Q: What does DD-r2SCANH give for GaAl3P2Sb2 in Cm (+3% biaxial strain parallel to (001), zero out-of-plane strain)?
A: The computed E_gap is 0.95 eV.

Task: estimate the r²SCAN result for La6Sn3O2 in I4/mmm (ε_biax = +2.4% in the (001) plane).
Answer: computed E_gap 0.00 eV

Task: estimate the r2SCAN+D3(BJ) result for C8H10N2O3 in Cc (P = 2 GPa).
Answer: computed E_gap 2.67 eV

Q: What does HSE06+D3(BJ) give for C2H6Br5SeTa in Cmc21 (at 1 GPa)?
A: The computed E_gap is 2.80 eV.

Task: estimate the GGA-PBEsol result for PbSrCrSnO6 in F-43m (on the lattice of BaSrCrSnO6).
Answer: computed E_gap 0.00 eV

Q: What does GGA-PBEsol give for Pb4CdS5 in Immm (lattice fixed to that of Pb4CdSe5)?
A: The computed E_gap is 0.72 eV.

Q: What does AM05 give for GeSiCSn in I212121 (ε = +2% along [010], all other strain components zero)?
A: The computed E_gap is 0.45 eV.

Q: What does HSE give for HgPt5Pd2 in I4/mmm?
A: The computed E_gap is 0.00 eV.

Task: estimate the PBE0 result for In3Y4BN8 in P3m1 (P = 2.5 GPa).
Answer: computed E_gap 1.84 eV

Task: estimate the r2SCAN50 result for Ga5Al3AsSb7 in Pmm2.
Answer: computed E_gap 2.78 eV

Q: What does SCAN0 give for He (helium) in Im-3m (P = 2 GPa)?
A: The computed E_gap is 22.33 eV.

Task: estimate the PBEsol+DMFT result for perovskite thallium manganese fluoride.
Answer: computed E_gap 5.14 eV